Computed values

## Y2ScN3 (P-3m1), electrons
r2SCAN with spin–orbit coupling results
remark: The undoped crystal's own electrons and holes change the coefficient by 10 μV/K or more up to 10¹⁸ per cm³ at 600 K and up to 10¹⁹ at 900 K, and the second set's often at heavier doping and lower temperature too. Those values hang on the gap, and on giving electrons and holes the same relaxation time. r2SCAN usually makes a gap too narrow. HSE06 gives these bands a gap of 0.98 eV
thermopower at 300 K for a doping level of 1e+18 cm⁻³: -441 μV/K
thermopower at 300 K for a doping level of 1e+19 cm⁻³: -248 μV/K
thermopower at 300 K for a doping level of 1e+20 cm⁻³: -90 μV/K
thermopower at 300 K for a doping level of 1e+21 cm⁻³: -23 μV/K

## LaAg3Al2 (P6/mmm)
r2SCAN results
nearest-neighbour Ag–Al distance: 2.70 angstrom
nearest-neighbour La–Al distance: 3.31 angstrom

## BaCuF4 (Cmc2_1)
r2SCAN and HSE06 results
ε(0): 10.9

## Sc2RuAl3 (P6_3/mmc)
r2SCAN results
average second-order on-site IFC of Sc atoms: 93 N/m
average second-order on-site IFC of Ru atoms: 147 N/m
average second-order on-site IFC of Al atoms: 139 N/m

## Ba4FeTaO8 (Cmmm), 600 K
r2SCAN+U results
phonon thermal conductivity in the a direction inside one 100 nm grain: 2.2 W/m-K
phonon thermal conductivity in the b direction inside one 100 nm grain: 1.4 W/m-K
lattice thermal conductivity κL of an individual 100 nm crystallite along the c axis: 2.1 W/m-K

## LaHf2Ir2 (I4/mmm)
r2SCAN results
SC gap: 0.084 meV
λL: 65 nm
superconducting coherence length: 640 nm
phonon-enhanced Sommerfeld coefficient: 14 mJ/(K² mol of formula units)
density of states at the Fermi level for both spins: 0.80 per eV per atom
ħω_p: 3.7 eV

## β-magnesium arsenide (P-3m1), 300 K
r2SCAN results
phonon thermal conductivity in the a direction inside one 100 nm grain: 1.6 W/m-K
phonon thermal conductivity in the b direction inside one 100 nm grain: 1.6 W/m-K
lattice thermal conductivity κL of an individual 100 nm crystallite along the c axis: 1.7 W/m-K

## Hg2CdZnS4 (I-42m), p-type conduction
r2SCAN with spin–orbit coupling results
remark: The undoped crystal's own electrons and holes change the coefficient by 10 μV/K or more up to 10¹⁸ per cm³ at 900 K, and the second set's often at heavier doping and lower temperature too. Those values hang on the gap, and on giving electrons and holes the same relaxation time. r2SCAN usually makes a gap too narrow. HSE06 gives these bands a gap of 1.38 eV
maximum power factor per unit relaxation time (PF/τ) at 300 K: 14 ×10¹⁰ W/(m K² s)
maximum power factor per unit relaxation time (PF/τ) at 600 K: 42 ×10¹⁰ W/(m K² s)
maximum power factor per unit relaxation time (PF/τ) at 900 K: 72 ×10¹⁰ W/(m K² s)

## Zn2Ge3O8 (C2/m)
r2SCAN results
percent a-axis strain at 1% volumetric strain: 0.47
Δb/b (%) per 1% ΔV/V: 0.27
percent expansion of the c axis for 1% volume expansion: 0.25

## TiNb3O6 (R-3), electrons
r2SCAN+U with spin–orbit coupling results
remark: The undoped crystal's own electrons and holes change the coefficient by 10 μV/K or more up to 10¹⁸ per cm³ at 600 K and up to 10²⁰ at 900 K, and the second set's often at heavier doping and lower temperature too. Those values, of which some even have their sign reversed, hang on the gap, and on giving electrons and holes the same relaxation time. HSE06 gives these bands a gap of 1.36 eV
thermopower at 600 K for a doping level of 1e+18 cm⁻³: -368 μV/K
thermopower at 600 K for a doping level of 1e+19 cm⁻³: -558 μV/K
thermopower at 600 K for a doping level of 1e+20 cm⁻³: -367 μV/K
thermopower at 600 K for a doping level of 1e+21 cm⁻³: -166 μV/K

## betaII-lithium iron silicate
r2SCAN+U and HSE06 results
second-order elastic constant C11: 245 GPa
second-order elastic constant C12: 75.7 GPa
second-order elastic constant C13: 73.4 GPa
second-order elastic constant C22: 142 GPa
second-order elastic constant C23: 47.5 GPa
second-order elastic constant C33: 147 GPa

## Cu2TiAl (Fm-3m)
r2SCAN results
relative increase in electrical resistivity with temperature at 300 K: 0.37 % per K
specific electrical resistance at 77 K: 2.4 micro-ohm cm
300 K resistivity of a 8 nm line along the most conductive of the three axes: 25 micro-ohm cm
electronic mean free path λ at T = 300 K weighted by contribution to the current: 7.6 nm
Drude momentum relaxation time at 300 K: 13 fs
electronic thermal conductivity κe at 300 K estimated using the Wiedemann-Franz law: 47 W/m-K

## HfGeSe (P4/nmm)
r2SCAN results
median phonon energy weighted by contribution to the resistivity at 77 K: 16 meV

## K3P11 (Pbcn)
r2SCAN+rVV10 results
single-axis rms displacement u_rms (K, 298 K): 0.186 angstrom
single-axis rms displacement u_rms (P, 298 K): 0.168 angstrom

## LaRhIn5 (P4/mmm)
r2SCAN results
a-axis plasma energy: 5.0 eV
plasma energy along the c axis: 4.0 eV

## Gd5Y3O12 (I212121)
r2SCAN results
formation energy per atom: -3.78 eV per atom

## RbBe2(BO3)F2 (R-3c), holes
r2SCAN with spin–orbit coupling results
thermopower at 300 K for a doping level of 1e+18 cm⁻³: 716 μV/K
thermopower at 300 K for a doping level of 1e+19 cm⁻³: 518 μV/K
thermopower at 300 K for a doping level of 1e+20 cm⁻³: 321 μV/K
thermopower at 300 K for a doping level of 1e+21 cm⁻³: 133 μV/K

## Ni2O(SO4) (C2/m)
r2SCAN+U results
nearest-neighbour S–O distance: 1.45 angstrom
nearest-neighbour Ni–O distance: 1.91 angstrom

## CaLaPS (R3m), at 600 K
r2SCAN+rVV10 results
frequency below which phonons contribute 50% of κL in 100 nm grains: 79 1/cm
frequency below which phonons contribute 90% of κL in 100 nm grains: 167 1/cm

## sulvanite Cu3NbTe4, 300 K
r2SCAN+rVV10 results
frequency below which phonons contribute 50% of κL in 100 nm grains: 42 1/cm
frequency below which phonons contribute 90% of κL in 100 nm grains: 87 1/cm

## MgCdTe2 (P-4m2), 300 K
r2SCAN+rVV10 results
lattice thermal conductivity along the a axis: 5.5 W/m-K
κph ∥ b: 5.5 W/m-K
κL,c: 4.8 W/m-K

## P2Te2O9 (Cc)
r2SCAN results
second-order elastic constant C46: 6.6 GPa

## SrMoO3 (strontium molybdate(IV)) (P2_1/m)
r2SCAN+U results
phonon free energy Fph(50 K): 58 meV per atom
phonon free energy Fph(100 K): 56 meV per atom
phonon free energy Fph(200 K): 46 meV per atom
phonon free energy Fph(298 K): 27 meV per atom
phonon free energy Fph(600 K): -69 meV per atom
phonon free energy Fph(1000 K): -252 meV per atom

## thortveitite (Sc2Si2O7) (C2/m), at 300 K
r2SCAN results
cubic anharmonicity of the forces at classical thermal amplitudes as a percentage of the harmonic term: 13
four-phonon percentage of the total scattering rate of heat-carrying phonons: 15
coherences' conductivity κC as a percentage of total lattice thermal conductivity: 4